DFT results

| Compound | Theory | Slope of the stacking-fault energy [mJ/m² per at.%] | Stacking-fault energy of the pure metal [mJ/m²] | Volume added per dissolved atom [Å³] |
|---|---|---|---|---|
| Nb in Cu | r2SCAN meta-GGA | -1.70 | 51.1 | 8.15 |
| Cu(Co) solid solution | r2SCAN meta-GGA | 5.64 | 51.1 | 0.419 |